Computed values

amorphous In-Ga-Zn-O (In:Ga:Zn = 2:3:1), O atom (neighbours Ga at 1.80 Å (which has 4 O), In at 2.14 Å (6 O), In at 2.14 Å (6 O)), pristine, quenched model 6, 1 eV broadening, energies calibrated against the measured ZnO peak
functional: r2SCAN with a full core hole
remark: not checked against measurements; a learned potential made the glass
O K-edge absorption cross section at the 1st of 2 peaks: 1.16 Mb
O K-edge XAS intensity at the top of peak 2 of 2 (as a cross section): 0.86 Mb

amorphous In-Ga-Zn-O (In:Ga:Zn = 3:2:1), O atom (neighbours Ga at 2.00 Å (which has 5 O), In at 2.06 Å (6 O), In at 2.11 Å (6 O), In at 2.20 Å (6 O)), pristine, quenched model 2, 1 eV broadening, energies calibrated against the measured ZnO peak
functional: r2SCAN with half a core hole
remark: not checked against measurements; a learned potential made the glass
O K-edge absorption cross section at the 1st of 2 peaks: 0.88 Mb
O K-edge XAS intensity at the top of peak 2 of 2 (as a cross section): 1.02 Mb

amorphous InZnO_x (In/Zn = 1/2), O atom (neighbours Zn at 1.89 Å (which has 4 O), In at 2.06 Å (6 O), In at 2.09 Å (6 O)), pristine, quenched model 5, 1 eV broadening, energies calibrated against the measured ZnO peak
functional: LAK with a full core hole on r2SCAN geometries
remark: not checked against measurements; a learned potential made the glass
O K-edge absorption cross section at the 1st of 3 peaks: 0.76 Mb
O K-edge XAS intensity at the top of peak 2 of 3 (as a cross section): 0.85 Mb
O K-edge XAS peak height (absolute cross section, 3rd of 3 peaks): 0.39 Mb

amorphous InZnO_x (In/Zn = 1/1), O atom (neighbours Zn at 1.92 Å (which has 4 O), In at 2.09 Å (6 O), In at 2.13 Å (5 O)), pristine, quenched model 7, 1 eV broadening, energies calibrated against the measured ZnO peak
functional: r2SCAN with half a core hole
remark: not checked against measurements; a learned potential made the glass
O K-edge absorption cross section at the 1st of 5 peaks: 0.94 Mb
O K-edge XAS intensity at the top of peak 2 of 5 (as a cross section): 0.81 Mb
O K-edge XAS peak height (absolute cross section, 3rd of 5 peaks): 0.83 Mb
peak absorption cross section σ$_{peak}$ at the oxygen K edge (4th peak out of 5): 0.59 Mb
peak absorption cross section σ$_{peak}$ at the oxygen K edge (5th peak out of 5): 0.44 Mb

amorphous In-Ga-Zn oxide (In:Ga:Zn = 1:4:1), O atom (of a hydroxyl; neighbours Ga at 1.91 Å (which has 4 O), Ga at 1.93 Å (5 O); H at 0.983 Å; 0.98 Å from the defect) at interstitial H (charge +1; as a hydroxyl; nearest metals Ga at 2.4 Å, Ga at 2.4 Å, Ga at 2.8 Å, Zn at 2.9 Å and Ga at 3.0 Å), 1 eV broadening, energy scale calibrated to ZnO's measured peak
functional: r2SCAN with a full core hole
remark: not checked against measurements; a learned potential made the glass
O K-edge peak absorption cross section (single peak): 1.56 Mb

amorphous In-Ga oxide (In:Ga = 2:1), mean spectrum of 8 random O atoms, defect-free, quenched sample 6, 1 eV broadening, energy scale calibrated to ZnO's measured peak
functional: LAK with a full core hole on r2SCAN geometries
remark: not checked against measurements; a learned potential made the glass
O K-edge absorption cross section at the 1st of 2 peaks: 0.96 Mb
O K-edge XAS intensity at the top of peak 2 of 2 (as a cross section): 0.72 Mb

amorphous InGaZnO4 of low density (4.75 g/cm³), O atom (neighbours Zn at 2.04 Å (which has 4 O), In at 2.11 Å (5 O), In at 2.15 Å (6 O), In at 2.20 Å (5 O)), defect-free, quenched sample 5, 1 eV broadening, energy scale calibrated to ZnO's measured peak
functional: r2SCAN with half a core hole
remark: not checked against measurements; a learned potential made the glass
O K-edge absorption cross section at the 1st of 3 peaks: 0.97 Mb
O K-edge XAS intensity at the top of peak 2 of 3 (as a cross section): 0.95 Mb
O K-edge XAS peak height (absolute cross section, 3rd of 3 peaks): 0.88 Mb

amorphous In-Ga-Zn-O (In:Ga:Zn = 1:1:2), O atom (neighbours Zn at 1.96 Å (which has 3 O), Ga at 2.03 Å (3 O), In at 2.13 Å (5 O), Zn at 2.19 Å (4 O); 2.96 Å from the defect) at an O vacancy (charge 0; the missing O was bonded to 2 In, 1 Ga and 1 Zn; nearest metals Ga at 1.6 Å, In at 1.9 Å, Zn at 2.3 Å, In at 2.7 Å and Ga at 3.0 Å), spectral broadening 1 eV, measured ZnO peak used as the energy calibration standard
functional: r2SCAN with half a core hole
remark: not checked against measurements; a learned potential made the glass; includes a lasting rearrangement of the glass
O K-edge absorption cross section at the 1st of 2 peaks: 0.90 Mb
O K-edge XAS intensity at the top of peak 2 of 2 (as a cross section): 1.16 Mb

amorphous Ga-Zn oxide (Ga:Zn = 2:1), O atom (neighbours Ga at 1.83 Å (which has 4 O), Ga at 1.87 Å (5 O), Zn at 1.95 Å (4 O)), defect-free, quenched sample 1, 1 eV broadening, energy scale calibrated to ZnO's measured peak
functional: r2SCAN with a full core hole
remark: not checked against measurements; a learned potential made the glass
O K-edge absorption cross section at the 1st of 2 peaks: 1.17 Mb
O K-edge XAS intensity at the top of peak 2 of 2 (as a cross section): 0.59 Mb

amorphous In-Ga oxide (In:Ga = 3:1), O atom (neighbours Ga at 1.84 Å (which has 4 O), In at 2.16 Å (6 O), In at 2.18 Å (6 O), In at 2.52 Å (6 O)), defect-free, quenched sample 5, 1 eV broadening, energy scale calibrated to ZnO's measured peak
functional: r2SCAN with a full core hole
remark: not checked against measurements; a learned potential made the glass
O K-edge absorption cross section at the 1st of 3 peaks: 1.23 Mb
O K-edge XAS intensity at the top of peak 2 of 3 (as a cross section): 0.84 Mb
O K-edge XAS peak height (absolute cross section, 3rd of 3 peaks): 0.47 Mb

amorphous GaZnO_x (Ga/Zn = 1/5), O atom (neighbours Zn at 1.80 Å (which has 3 O), Ga at 1.91 Å (4 O), Zn at 2.08 Å (4 O); 2.21 Å from the defect) at an O vacancy (charge +2; the missing O was bonded to 1 Ga and 3 Zn; nearest metals Ga at 2.0 Å, Zn at 2.1 Å, Zn at 2.6 Å, Zn at 2.7 Å and Ga at 3.2 Å), spectral broadening 1 eV, measured ZnO peak used as the energy calibration standard
functional: r2SCAN with half a core hole
remark: not checked against measurements; a learned potential made the glass
O K-edge absorption cross section at the 1st of 4 peaks: 0.98 Mb
O K-edge XAS intensity at the top of peak 2 of 4 (as a cross section): 1.14 Mb
O K-edge XAS peak height (absolute cross section, 3rd of 4 peaks): 0.58 Mb
peak absorption cross section σ$_{peak}$ at the oxygen K edge (4th peak out of 4): 0.72 Mb

amorphous In-Ga-Zn-O (In:Ga:Zn = 5:1:3), O atom (neighbours Zn at 1.97 Å (which has 4 O), In at 2.18 Å (5 O), In at 2.20 Å (6 O), In at 2.25 Å (6 O)), pristine, quenched model 5, 1 eV broadening, energies calibrated against the measured ZnO peak
functional: LAK with a full core hole on r2SCAN geometries
remark: not checked against measurements; a learned potential made the glass
O K-edge absorption cross section at the 1st of 3 peaks: 0.88 Mb
O K-edge XAS intensity at the top of peak 2 of 3 (as a cross section): 0.85 Mb
O K-edge XAS peak height (absolute cross section, 3rd of 3 peaks): 0.86 Mb

amorphous In-Ga-Zn-O (In:Ga:Zn = 1:3:2), mean spectrum of 8 random O atoms, pristine, quenched model 5, 1 eV broadening, energies calibrated against the measured ZnO peak
functional: LAK with a full core hole on r2SCAN geometries
remark: not checked against measurements; a learned potential made the glass
O K-edge peak absorption cross section (single peak): 1.04 Mb

amorphous GaZnO_x (Ga/Zn = 1/1), O atom (neighbours Zn at 1.87 Å (which has 4 O), Zn at 2.01 Å (4 O), Zn at 2.01 Å (4 O), Zn at 2.08 Å (4 O)), defect-free, quenched sample 8, rearranged to a lower-energy structure, broadened by 1 eV, energy axis aligned to the experimental ZnO peak
functional: r2SCAN with half a core hole
remark: not checked against measurements; a learned potential made the glass
O K-edge absorption cross section at the 1st of 3 peaks: 1.09 Mb
O K-edge XAS intensity at the top of peak 2 of 3 (as a cross section): 0.93 Mb
O K-edge XAS peak height (absolute cross section, 3rd of 3 peaks): 0.59 Mb

amorphous In-Ga-Zn-O (In:Ga:Zn = 3:1:2), O atom (neighbours Ga at 1.84 Å (which has 4 O), Zn at 2.00 Å (4 O), In at 2.25 Å (6 O)), pristine, quenched model 5, 1 eV broadening, energies calibrated against the measured ZnO peak
functional: LAK with a full core hole on r2SCAN geometries
remark: not checked against measurements; a learned potential made the glass
O K-edge absorption cross section at the 1st of 2 peaks: 1.27 Mb
O K-edge XAS intensity at the top of peak 2 of 2 (as a cross section): 0.45 Mb

amorphous InZnO_x (In/Zn = 2/1), O atom (neighbours Zn at 2.04 Å (which has 4 O), In at 2.11 Å (5 O), In at 2.20 Å (6 O), In at 2.57 Å (6 O)), pristine, quenched model 2, 1 eV broadening, energies calibrated against the measured ZnO peak
functional: r2SCAN with a full core hole
remark: not checked against measurements; a learned potential made the glass
O K-edge absorption cross section at the 1st of 2 peaks: 1.00 Mb
O K-edge XAS intensity at the top of peak 2 of 2 (as a cross section): 0.91 Mb